First-principles data

crystal & space group & theory & result \\
\hline
Y2WCoSi2C & Cm & r²SCAN & EFG V$_{zz}$ (C) -3.18 ×10²¹ V/m²; η of the EFG at C 0.31 \\
La$_{6}$ZnGe & I4/mmm & r²SCAN & EFG V$_{zz}$ (Zn) -1.80 ×10²¹ V/m²; η of the EFG at Zn 0.00; Zn NQCC (absolute value) 5.30 MHz; frequency of the uppermost Zn NQR line 1.59 MHz; EFG V$_{zz}$ (Ge) -1.35 ×10²¹ V/m²; η of the EFG at Ge 0.00 \\
CaAgCl$_{3}$ & C2/m & r²SCAN+rVV10 & EFG V$_{zz}$ (Ag) 9.59 ×10²¹ V/m²; η of the EFG at Ag 0.24; EFG V$_{zz}$ (Ca) 0.90 ×10²¹ V/m²; η of the EFG at Ca 0.56; Ca NQCC (absolute value) 0.886 MHz; frequency of the uppermost Ca NQR line 0.184 MHz \\
Sr$_{3}$SnBi$_{3}$ & Pnma & r²SCAN+rVV10 & EFG V$_{zz}$ (Sn) -9.10 ×10²¹ V/m²; η of the EFG at Sn 0.14 \\
C$_{10}$H$_{14}$N$_{8}$O$_{2}$ & P$\bar{1}$ & r²SCAN+rVV10 & EFG V$_{zz}$ (O) -13.4 ×10²¹ V/m²; η of the EFG at O 0.86; O NQCC (absolute value) 8.28 MHz; frequency of the uppermost O NQR line 2.24 MHz \\
CsLaSnSe3 & P21/m & r²SCAN+rVV10 & EFG V$_{zz}$ (Cs) -6.18 ×10²¹ V/m²; η of the EFG at Cs 0.33; Cs NQCC (absolute value) 0.513 MHz; frequency of the uppermost Cs NQR line 0.109 MHz; EFG V$_{zz}$ (La) 4.28 ×10²¹ V/m²; η of the EFG at La 0.39 \\
Ba$_{2}$In$_{3}$Bi$_{4}$ & Cmce & r²SCAN+rVV10 & EFG V$_{zz}$ (Ba) -2.52 ×10²¹ V/m²; η of the EFG at Ba 0.45; Ba NQCC (absolute value) 14.4 MHz; frequency of the uppermost Ba NQR line 7.41 MHz \\
Ra$_{2}$P$_{2}$S$_{6}$ & P2$_{1}$/c & r²SCAN+rVV10 & EFG V$_{zz}$ (Ra) 14.1 ×10²¹ V/m²; η of the EFG at Ra 0.38; EFG V$_{zz}$ (P) -0.82 ×10²¹ V/m²; η of the EFG at P 0.33 \\
La$_{3}$Sn & I4/mmm & r²SCAN & EFG V$_{zz}$ (Sn) 7.03 ×10²¹ V/m²; η of the EFG at Sn 0.00 \\
V$_{3}$WSe$_{8}$ & Cm & r²SCAN+rVV10 & EFG V$_{zz}$ (W) -21.7 ×10²¹ V/m²; η of the EFG at W 0.56 \\
CaLa$_{2}$Rh$_{9}$ & R$\bar{3}$m & r²SCAN & EFG V$_{zz}$ (Ca) 2.98 ×10²¹ V/m²; η of the EFG at Ca 0.00; Ca NQCC (absolute value) 2.94 MHz; frequency of the uppermost Ca NQR line 0.631 MHz; EFG V$_{zz}$ (La) 0.56 ×10²¹ V/m²; η of the EFG at La 0.00 \\
Ca$_{3}$Zn$_{2}$Sn$_{7}$ & P2/m & r²SCAN & EFG V$_{zz}$ (Zn) -1.49 ×10²¹ V/m²; η of the EFG at Zn 0.98; Zn NQCC (absolute value) 4.40 MHz; frequency of the uppermost Zn NQR line 1.17 MHz \\
V$_{2}$Ru & C2/m & r²SCAN & EFG V$_{zz}$ (Ru) 2.57 ×10²¹ V/m²; η of the EFG at Ru 0.67; Ru NQCC (absolute value) 28.6 MHz; frequency of the uppermost Ru NQR line 8.00 MHz \\
Rb3InNp3S8 & R-3m & r²SCAN+rVV10 & EFG V$_{zz}$ (Rb) -6.32 ×10²¹ V/m²; η of the EFG at Rb 0.51; Rb NQCC (absolute value) 20.4 MHz; frequency of the uppermost Rb NQR line 10.6 MHz; EFG V$_{zz}$ (In) 0.18 ×10²¹ V/m²; η of the EFG at In 0.00 \\
Co$_{3}$Ni & P2$_{1}$/m & r²SCAN & EFG V$_{zz}$ (Ni) -0.65 ×10²¹ V/m²; η of the EFG at Ni 0.03; Ni NQCC (absolute value) 2.56 MHz; frequency of the uppermost Ni NQR line 1.28 MHz \\
La$_{2}$RhPd & P2$_{1}$/m & r²SCAN & EFG V$_{zz}$ (Rh) -6.34 ×10²¹ V/m²; η of the EFG at Rh 0.47; EFG V$_{zz}$ (Pd) 6.52 ×10²¹ V/m²; η of the EFG at Pd 0.18; Pd NQCC (absolute value) 104 MHz; frequency of the uppermost Pd NQR line 31.0 MHz \\
Ba2Fe2O5 & P4/mmm & r²SCAN+U & EFG V$_{zz}$ (Fe) 5.78 ×10²¹ V/m²; η of the EFG at Fe 0.00 \\
ZrSeSI2 & P-1 & r²SCAN+rVV10 & EFG V$_{zz}$ (Zr) -1.37 ×10²¹ V/m²; η of the EFG at Zr 0.10; Zr NQCC (absolute value) 5.82 MHz; frequency of the uppermost Zr NQR line 1.74 MHz; EFG V$_{zz}$ (Se) 49.9 ×10²¹ V/m²; η of the EFG at Se 0.02 \\
CeK2RbCl6 & P21/c & r²SCAN+U & EFG V$_{zz}$ (Rb) -2.94 ×10²¹ V/m²; η of the EFG at Rb 0.14; Rb NQCC (absolute value) 9.48 MHz; frequency of the uppermost Rb NQR line 4.76 MHz; EFG V$_{zz}$ (K) 1.22 ×10²¹ V/m²; η of the EFG at K 0.76 \\
Li$_{4}$NbO$_{4}$ & I4/m & r²SCAN & EFG V$_{zz}$ (Li) 0.17 ×10²¹ V/m²; η of the EFG at Li 0.09; Li NQCC (absolute value) 0.160 MHz; frequency of the uppermost Li NQR line 0.080 MHz; EFG V$_{zz}$ (Nb) 43.3 ×10²¹ V/m²; η of the EFG at Nb 0.00 \\
LiAgRhF$_{6}$ & P$\bar{3}$1c & r²SCAN & EFG V$_{zz}$ (Li) -0.02 ×10²¹ V/m²; EFG V$_{zz}$ (Ag) -0.13 ×10²¹ V/m²; η of the EFG at Ag 0.00; EFG V$_{zz}$ (Rh) -7.29 ×10²¹ V/m²; η of the EFG at Rh 0.00; EFG V$_{zz}$ (F) 15.3 ×10²¹ V/m² \\
C$_{20}$H$_{13}$BrO$_{5}$ & P$\bar{1}$ & r²SCAN+rVV10 & EFG V$_{zz}$ (Br) 76.2 ×10²¹ V/m²; η of the EFG at Br 0.12; Br NQCC (absolute value) 569 MHz; frequency of the uppermost Br NQR line 285 MHz \\
K$_{2}$Pb$_{5}$Cl$_{12}$ & C2/m & r²SCAN+rVV10 & EFG V$_{zz}$ (K) -1.19 ×10²¹ V/m²; η of the EFG at K 0.97; K NQCC (absolute value) 1.73 MHz; frequency of the uppermost K NQR line 0.993 MHz \\
YAu$_{4}$Sb & F$\bar{4}$3m & r²SCAN & EFG V$_{zz}$ (Y) 0.00 ×10²¹ V/m²; EFG V$_{zz}$ (Sb) 0.00 ×10²¹ V/m² \\